DFT results

an In vacancy with added H near the interface of amorphous Al2O3 on amorphous In3GaZn2O8, 2.3 Å into the amorphous In3GaZn2O8 from interface 1 by TASK (remark: one site in one model; one charge is only metastable; the glass itself may hold the carrier; the passivant doesn't stay bonded at the defect; the defect moves or rebonds away from this site; the same calculation in HSE06 missed its lab check) => (+2/+1) charge transition level above the VBM of amorphous In<sub>3</sub>GaZn<sub>2</sub>O<sub>8</sub> -0.64 eV
O-deficient site (V_O) with 2 H added, close to the a-HfO<sub>2</sub>/a-In<sub>3</sub>GaZn<sub>2</sub>O<sub>8</sub> interface, 2.9 Å from interface 1 on the amorphous In<sub>3</sub>GaZn<sub>2</sub>O<sub>8</sub> side by HSE06 (remark: one site in one model; the glass itself may hold the carrier; the passivant doesn't stay bonded at the defect; includes a wider rearrangement of the stack; this method missed its lab check) => (+4/+2) charge transition level above the VBM of amorphous In<sub>3</sub>GaZn<sub>2</sub>O<sub>8</sub> 2.04 eV